DFT results

When an O atom (bonded to 1 In and 2 Ga; 3.73 Å from the defect) at interstitial H (charge +1; as a hydroxyl; nearest metals Ga at 2.4 Å, Zn at 2.4 Å, In at 3.1 Å, Ga at 3.3 Å and Ga at 3.3 Å) in a-InGaZnO₄ at a low density of 5.24 g/cm³ is calculated with HSE06 on r²SCAN geometries (remark: such values missed their lab check; a learned potential made the glass), the quadrupole coupling C_Q of ¹⁷O is 5.86 MHz.
We ran LAK on r²SCAN geometries on an O atom (bonded to 1 Ga and 2 Zn; 3.73 Å from the defect) at interstitial H (charge -1; as a hydroxyl; nearest metals Zn at 2.5 Å, Zn at 2.5 Å, Zn at 2.6 Å, Zn at 2.8 Å and Zn at 3.0 Å) in amorphous oxide with a metal composition of In:Ga:Zn = 1:3:6 (remark: such values missed their lab check; a learned potential made the glass; it may ionize in a larger cell; metals trap two of the electrons, and in HSE06 such forms are almost never as stable as charge +1) and found that its quadrupole coupling C_Q of ¹⁷O is 4.92 MHz.
When an O atom (bonded to 2 In, 1 Ga and 1 Zn; 3.38 Å from the defect) at interstitial H (charge -1; as a hydroxyl; nearest metals Ga at 2.3 Å, Zn at 2.5 Å, In at 2.7 Å, In at 2.8 Å and Zn at 2.8 Å) in amorphous oxide with a metal composition of In:Ga:Zn = 2:1:1 is calculated with LAK on r²SCAN geometries (remark: such values missed their lab check; a learned potential made the glass; it may ionize in a larger cell; metals trap two of the electrons, and in HSE06 such forms are almost never as stable as charge +1; includes a lasting rearrangement of the glass), the quadrupole coupling C_Q of ¹⁷O is -3.30 MHz.
We ran LAK on r²SCAN geometries on an O atom (bonded to 3 In and 1 Ga; 2.65 Å from the defect) at an O vacancy holding one H (charge -1; as H on metal; the missing O was bonded to 3 In and 1 Ga; nearest metals Ga at 1.7 Å, In at 1.8 Å, In at 2.5 Å, Ga at 3.6 Å and Ga at 3.7 Å) in a-InGaO (In:Ga = 1:1) (remark: such values missed their lab check; a learned potential made the glass; metals trap two of the electrons, and in HSE06 such forms are almost never as stable as charge +1) and found that its quadrupole coupling C_Q of ¹⁷O is -1.83 MHz.
When an O atom (neighbours Zn at 1.83 Å (which has 3 O), In at 2.09 Å (5 O), In at 2.11 Å (6 O); 2.98 Å from the defect) at an O vacancy (charge +2; the missing O was bonded to 2 In and 2 Zn; nearest metals Zn at 1.9 Å, In at 2.2 Å, In at 2.3 Å, Zn at 2.5 Å and In at 3.6 Å) in amorphous oxide with a metal composition of In:Ga:Zn = 3:1:2 is calculated with r²SCAN (remark: such values missed their lab check; a learned potential made the glass), the quadrupole coupling C_Q of ¹⁷O is 4.19 MHz and the field-gradient asymmetry η is 0.22.
We ran LAK on r²SCAN geometries on an O atom (bonded to 2 In and 1 Zn; 3.18 Å from the defect) at an O vacancy holding one H (charge +1; as H on metal; the missing O was bonded to 4 Zn; nearest metals Zn at 1.9 Å, Zn at 2.1 Å, Zn at 2.4 Å, Zn at 2.8 Å and Zn at 2.9 Å) in amorphous oxide with a metal composition of In:Ga:Zn = 1:1:4 (remark: such values missed their lab check; a learned potential made the glass) and found that its quadrupole coupling C_Q of ¹⁷O is 4.76 MHz.
We ran r²SCAN on an O atom (bonded to 3 In and 1 Ga; 3.09 Å from the defect) at interstitial H (charge +1; as a hydroxyl; nearest metals In at 2.5 Å, In at 2.6 Å, Zn at 2.8 Å, In at 3.1 Å and Ga at 3.3 Å) in amorphous oxide with a metal composition of In:Ga:Zn = 10:1:1 (remark: such values missed their lab check; a learned potential made the glass; the sign means little, as η is near 1) and found that its quadrupole coupling C_Q of ¹⁷O is 2.33 MHz and its field-gradient asymmetry η is 0.90.
We ran LAK on r²SCAN geometries on an O atom (bonded to 2 In and 1 Zn; 3.17 Å from the defect) at an O vacancy (charge +2; the missing O was bonded to 2 In and 2 Zn; nearest metals Zn at 2.5 Å, Zn at 2.5 Å, In at 2.5 Å, In at 3.0 Å and Zn at 3.1 Å) in amorphous oxide with a metal composition of In:Ga:Zn = 2:1:3 (remark: such values missed their lab check; a learned potential made the glass) and found that its quadrupole coupling C_Q of ¹⁷O is -4.94 MHz.